When Hf₅Te₄Se₄ (#12) is calculated with GGA-PBEsol, the computed band-gap energy is 0.00 eV.
We ran r²SCAN on a neutral vacancy on the antimony sublattice in Sn₃Sb₂As (#139) (30-atom simulation cell, with respect to the elemental phases) and found that its defect formation energy is 0.86 eV.
When a sodium dopant on a molybdenum site in VMoO₅ (#85) (site fraction 1/4) is calculated with GGA-PBEsol, the energy of substitution is 3.65 eV.
When TaSn₂(101) (#140) (10.8 Å thick film) is calculated with rVV10 (remark: doubtful: it includes the strain energy of another functional's geometry), the surface energy σ is 1.15 J/m2.
We ran r2SCAN+rVV10 on Ag₄SiO₄ (#86) and found that its computed widest gap in the density of states around E_F is 0.923 eV and its computed occupied-unoccupied gap is 0.923 eV.
When Mg₂SnSiAs₄(100) (#82) (15.0 Å thick film) is calculated with DFT-LDA, the computed band-gap energy is 0.97 eV.
We ran DFT-LDA on a silver dopant on a lead site (site 2 of 3) in Pb₆CdTe₇ (#139) (site fraction 1/12) (remark: doubtful: it includes the strain energy of another functional's geometry) and found that its energy of substitution is 1.35 eV.
We ran DFT-LDA on the (010) surface of Ba2IrPdIn4 (Amm2) (4.5 Å film) and found that its computed band-gap energy is 0.00 eV.
When Hf₂ZrTiN₂(010) (#38) (11.2 Å thick film) is calculated with r²SCAN, the E_vac − E_F is 3.60 eV.
We ran PET-OMat-S (machine-learned potential) on the (11-20) surface of Ti2Ru4PtAl3 (R3m) (4.3 Å film) and found that its surface energy σ is 2.21 J/m2.
When an atomically thin sheet of Bi₂SSeI₂ (#6) (3 layers thick) is calculated with r2SCAN+rVV10 (remark: doubtful), the E_vac − E_CBM is 4.47 eV.
When a neutral vacancy on the molybdenum sublattice in HfTa₂MoC₄ (#119) (32-site supercell) is calculated with GGA-PBEsol, the density of states N(E) averaged over approximately E_F ± 0.4 eV is 0.314 states/eV per atom.
When a neutral vacancy on the iron sublattice (site 3 of 6) in MnFe₉CoPt (#99) (24-site supercell) is calculated with r2SCAN+rVV10, the density of states N(E) averaged over approximately E_F ± 0.4 eV is 0.605 states/eV per atom, the spin polarization around the Fermi energy is -55.96 %, the net magnetic moment of the simulation cell (spin only) is 59.42 Bohr magnetons and the maximum spin magnetic moment on a single atom is 3.623 Bohr magnetons.
We ran DFT-LDA on Cs₂Rb₂HgBi₂(11-20) (#166) (15.9 Å thick film) and found that its ionization energy is 2.91 eV.
We ran r2SCAN+SOC on a neutral vacancy on the titanium sublattice (next to 9 Ti and 5 Zn) in Ti₃RhZn₂ (#99) (24-atom simulation cell, with respect to the elemental phases) (remark: doubtful: it includes the strain energy of another functional's geometry) and found that its defect formation energy is 2.91 eV.
We ran rev-vdW-DF2 on ScRh₄(110) (#87) (8.6 Å thick film) and found that its density of states N(E) averaged over approximately E_F ± 0.2 eV is 1.577 states/eV per atom.
When a tin dopant on a gallium site (site 5 of 5) in ScGa₅Al₂N₈ (#8) (site fraction 1/10) is calculated with r²SCAN, the unit cell dimension a is 21.62 angstrom, the b-axis length is 3.230 angstrom, the unit-cell parameter c is 5.611 angstrom, the ⟨d_NN⟩ (dopant site, 4-fold coordination) is 2.113 angstrom and the atomic volume change ΔΩ/Ω_0 is 2.959 %.
We ran r²SCAN on a (001)-oriented slab of RaCrS₂ (~9 Å thick, indexed on the ordered crystal's axes, outermost S replaced by Te) and found that its magnetic moment is 1.00 μB/atom.
When NbPd₅Al (#123) is calculated with r²SCAN, the unit cell dimension a is 3.978 angstrom and the unit-cell parameter c is 6.884 angstrom.
When Li₂RaGeTe₃Se (#8) is calculated with PBE0-1/3 (remark: doubtful: it includes the strain energy of another functional's geometry), the alloy formation enthalpy from the I-42m parent compounds Li₂RaGeSe₄ and Li₂RaGeTe₄ is 9.944 meV atom⁻¹.
When the (0001) surface of Ni2InGa2 (P-3m1) (9.7 Å film) is calculated with r²SCAN, the density of states N(E) averaged over approximately E_F ± 0.2 eV is 0.334 states/eV per atom.
When the (110) surface of Ca2MgAu (P4/mmm) (10.2 Å film) is calculated with SG4 (remark: doubtful: it includes the strain energy of another functional's geometry), the surface energy σ is 0.67 J/m2.
We ran r2SCAN+SOC on TaZn₈ (#139) and found that its density of states N(E) averaged over approximately E_F ± 0.2 eV is 0.381 states/eV per atom.
When HfZr5O6 (P-62m) is calculated with r²SCAN, the crystal density is 7.885 g/cm^3, the average nearest-neighbour interatomic distance is 2.170 angstrom, the unit cell dimension a is 5.277 angstrom, the unit-cell parameter c is 6.380 angstrom, the mean nearest-neighbour (NN) distance of zirconium for a coordination number of 3 is 2.235 angstrom and the mean nearest-neighbour (NN) distance of hafnium for a coordination number of 3 is 2.112 angstrom.